First-principles data

compound; space group; method; remark; formation energy referenced to the Pmmn phases of CSi3 and CGe3 [meV atom⁻¹]
CSiGe2; Pmn21; r2SCAN+rVV10; doubtful: it includes the strain energy of another functional's geometry; 3.254